Computed values

With DFT-PBEsol, we obtain for the lanthanum silver telluride LaAgTe [P4/nmm] ([100] axis strained uniaxially by -0.75%) a lowest optical phonon at the zone centre (negative if imaginary) of 34.44 cm⁻¹.